Calculated properties

r2SCAN run on AgCuAl2Te4 [I-4] finished: density = 5.26 g/cm³, energy above competing phases = 7 meV/atom, cohesive energy = 3.30 eV/atom
r2SCAN run on PtBa3O4 [#139] finished: density = 7.65 g/cm³, energy above competing phases = 44 meV/atom, cohesive energy = 5.18 eV/atom
r2SCAN run on Sc3P2Te [#194] finished: density = 4.33 g/cm³, energy above competing phases = -9 meV/atom, cohesive energy = 5.18 eV/atom, states at Fermi level = 0.27 per eV per atom
r2SCAN run on FeTlF6 [#148] finished: density = 5.57 g/cm³, energy above competing phases = 27 meV/atom, cohesive energy = 3.79 eV/atom